Calculated properties

Task: estimate the rMS-RPBEl result for Zr5ZnSn3 (space group P63/mcm).
Answer: density of states within about 0.4 eV of the Fermi level 0.714 states/eV per atom

Q: What does DFT (PBEsol) give for a neutral vacant rhodium site (site 1 of 3) in La₂Rh₄AgAs₃ (space group #115) (calculated in a cell of 30 atoms) (remark: doubtful: it relaxed to a cell whose proportions differ from the given one's by over 8%)?
A: The density of states within about 0.4 eV of the Fermi level is 0.554 states/eV per atom.

Q: What does LAK give for a neutral magnesium-on-lanthanum antisite in MgLaRh₄ (space group #216) (calculated in a cell of 24 atoms)?
A: The density of states within about 0.4 eV of the Fermi level is 0.781 states/eV per atom.

Q: What does DFT (PBEsol) give for Pb substituting for In in LaZnIn (space group P63mc) (1 in 8)?
A: The density of states within about 0.4 eV of the Fermi level is 0.415 states/eV per atom.

Task: estimate the TM result for Co₂ZrSi₂ (space group #139).
Answer: density of states within about 0.4 eV of the Fermi level 0.519 states/eV per atom

Task: estimate the r2SCAN meta-GGA result for Pt₂Au₄GaSn₅ (space group #1) (two dopants in close proximity).
Answer: density of states within about 0.4 eV of the Fermi level 0.352 states/eV per atom and interaction energy of the pair (negative for attraction) -0.100 eV

Q: What does optPBE-vdW give for Ta₂RuCo₃ (space group #194)?
A: The density of states within about 0.4 eV of the Fermi level is 1.207 states/eV per atom, the spin polarisation near the Fermi level is -4.09 % and the largest spin moment on one atom is 0.255 μB.

Q: What does HSE06 hybrid DFT give for a tin-on-iridium substitution in YIrAsO (space group #129) (site fraction 1/8)?
A: The density of states within about 0.4 eV of the Fermi level is 0.186 states/eV per atom.